| compound | space group | case | functional | remark | result |
|---|---|---|---|---|---|
| MnAgZn | P4/nmm, #129 | Cᵢ× defect, 24-atom cell | DFT (PBEsol) | doubtful | electronic density of states near the Fermi level (within about 0.4 eV) 0.489 states/eV per atom; near-EF spin polarization 4.61 %; net spin magnetic moment per cell 0.913 μ_B; largest atomic spin magnetic moment 1.468 μ_B |
| Nb₅Mo₃ | P4/mmm, #123 | V_{Nb}× defect (site 2 of 3), 32-atom cell | hybrid DFT (HSE06) | - | electronic density of states near the Fermi level (within about 0.4 eV) 0.759 states/eV per atom |
| Zr₃InC | Cmcm, #63 | Ga_{In} defect, 1 in 6 | r2SCAN+SOC | - | electronic density of states near the Fermi level (within about 0.4 eV) 0.597 states/eV per atom |
| Sn₄S₄Se₃Te | Cm, #8 | - | DFT (PBEsol) | - | electronic density of states near the Fermi level (within about 0.4 eV) 0.214 states/eV per atom |
| Mg₅ZnIn₂ | C2/m, #12 | - | HSE12s | - | electronic density of states near the Fermi level (within about 0.4 eV) 0.343 states/eV per atom |
| Nb₂RuIr₉ | P4/mmm, #123 | - | DFT (PBEsol) | - | electronic density of states near the Fermi level (within about 0.4 eV) 0.727 states/eV per atom |
| TiNbCo₄Al₂ | P4̄m2, #115 | Zr_{Ti} defect, 1 in 4 | hybrid DFT (HSE06) | - | electronic density of states near the Fermi level (within about 0.4 eV) 0.549 states/eV per atom |
| Sc4BiSe3 | Pmmm | neutral Sc-on-Bi antisite, 32-atom cell | BEEF-vdW | - | electronic density of states near the Fermi level (within about 0.4 eV) 0.719 states/eV per atom |
| La₂Pt₃Ga₄Al | P4̄m2, #115 | Ba_{La} defect, 1 in 8 | optPBE-vdW | - | electronic density of states near the Fermi level (within about 0.4 eV) 0.572 states/eV per atom |
| rock-salt TaC | Fm3̄m, #225 | Ti_{Ta} defect, 1 in 27 | TM | - | electronic density of states near the Fermi level (within about 0.4 eV) 0.297 states/eV per atom |
| Yb3Si5 | P31m | - | DFT (PBEsol) | - | electronic density of states near the Fermi level (within about 0.4 eV) 3.203 states/eV per atom |
| Hf₄RhAu | P4/mmm, #123 | - | hybrid DFT (HSE06) | - | electronic density of states near the Fermi level (within about 0.4 eV) 0.423 states/eV per atom |